{"compound": "the reaction SiClF2* → SiClF* + F* on Si-terminated Mo5Si3(110)", "method": "optB88-vdW//rev-vdW-DF2", "remark": "the same calculation in rev-vdW-DF2 missed its lab check", "forward barrier Ea,fwd, referenced to the adsorbed reactant [eV]": 0.61}
{"compound": "titanium nitride", "space_group": "Fm-3m", "system": "under uniaxial tension along [100], all other stress components relaxed", "method": "r2SCAN", "remark": "past the first instability in r2SCAN", "E_strain at tensile strain ε = 10% [meV per atom]": 115.0, "E_strain at tensile strain ε = 12.5% [meV per atom]": 162.3, "E_strain at tensile strain ε = 15% [meV per atom]": 210.8, "E_strain at tensile strain ε = 17.5% [meV per atom]": 258.6}
{"compound": "an O vacancy near the interface of HfO2/SiO2 on Si(001)", "system": "1.1 Å into the amorphous HfO2 from interface 2, the first interface of SiO2 with HfO2, at a site bonded to 3 Hf", "method": "HSE06", "remark": "one site in one model; a metastable level; not converged with the cell's size; a lower structure may be missing; this method missed its lab check; includes rebonding", "mass-weighted structural difference between the equilibrium geometries in charge states +2 and +1 [amu^½ Å]": 13.6}
{"compound": "an isolated pair of neutral N and Ne atoms", "system": "lowest electronic state found, head-on collision, by centre-of-mass energy", "method": "scalar-relativistic LDA", "remark": "not checked against measurements", "distance of closest approach at 1000 eV [angstrom]": 0.2634, "distance of closest approach at 3000 eV [angstrom]": 0.1445}
{"compound": "CaPdCd", "space_group": "Pnma", "system": "at the r2SCAN equilibrium geometry, lattice constants ordered b < a < c", "method": "r2SCAN+SOC", "ballistic conductance per unit area across the (001) plane [×10¹⁵ S/m²]": 0.468, "ballistic conductance per unit area across the (100) plane [×10¹⁵ S/m²]": 0.435, "ballistic conductance per unit area across the (010) plane [×10¹⁵ S/m²]": 0.462, "ballistic conductance per unit area across the (110) plane [×10¹⁵ S/m²]": 0.496, "ballistic conductance per unit area across the (101) plane [×10¹⁵ S/m²]": 0.445, "ballistic conductance per unit area across the (011) plane [×10¹⁵ S/m²]": 0.485}
{"compound": "an O vacancy in amorphous In-Ga-Zn oxide (In:Ga:Zn = 1:3:6)", "system": "mean over sites", "method": "r2SCAN + transition-state theory", "remark": "a learned potential made the glass; not checked against measurements", "log10(rate/s⁻¹) at T = 100 °C, vacancy migration by the lowest-barrier single hop, charge +2": 3.9, "log10(rate/s⁻¹) at T = 250 °C, vacancy migration by the lowest-barrier single hop, charge +2": 6.6, "log10(rate/s⁻¹) at T = 400 °C, vacancy migration by the lowest-barrier single hop, charge +2": 8.0}
{"compound": "the gas-phase dissociative electron attachment e⁻ + SnMe(OMe) → SnMe⁻ + OCH3", "method": "B2GP-PLYP-D3(BJ)//ωB97X-D3(BJ)", "remark": "not checked against measurements", "thermochemical threshold at 0 K [eV]": 2.58}
{"compound": "clean NiAl(110) with adsorbed BH3", "system": "not dissociated, surface concentration 1.08E14 cm-2", "method": "RPBE", "remark": "the same calculation in r2SCAN+rVV10 missed its lab check; counts from the monomer, though the vapour can be largely dimers", "electronic adsorption energy ΔE_ads, exothermic negative [eV]": -1.24}
{"compound": "Ce-doped polar orthorhombic (Pca2_1) HfO2 with Ce on 6.25% of cation sites, the dopants filling adjacent cation planes normal to the polar phase's c axis in turn", "system": "uniform P → −P switching, O through the cation planes via Pbcm, unstressed Hf30Ce2O64 cell", "method": "r2SCAN+rVV10", "remark": "this method missed its lab check; real films switch at far lower fields", "intrinsic coercive field from the maximum slope of the switching path, forward [MV/cm]": 16.5, "intrinsic coercive field for backward switching, from the steepest slope of the energy path [MV/cm]": 16.5}
{"compound": "SiH2N(C(CH3)(NCH3))(CH3)* → Me-amd* + SiH2* on the Cu(111) surface", "system": "Me-amd: N,N'-dimethylacetamidinate", "method": "rev-vdW-DF2", "remark": "not checked against measurements", "reaction energy with each species adsorbed separately [eV]": 0.59}
{"compound": "dissociative ionization of gas-phase SO2Cl2 by electron impact to give SOCl2⁺ + O + 2e⁻", "method": "ωB97M-V//ωB97X-D3(BJ)", "remark": "not checked against measurements", "thermochemical threshold at 0 K [eV]": 14.68}
{"compound": "clean (0001) surface of ruthenium", "system": "C atom (bonded to 3 H and C) of intact adsorbed SiMe3(OEt), adsorbed at an areal density of 0.99/nm²", "method": "RPBE ΔSCF on r2SCAN+rVV10 geometries", "remark": "not checked against measurements; at best metastable, as a reacted form is lower", "core-level C 1s binding-energy shift (relative to C bonded to 3 H and C in gaseous SiMe3(OEt), after adding the adsorbate-free surface's work function) [eV]": -0.86}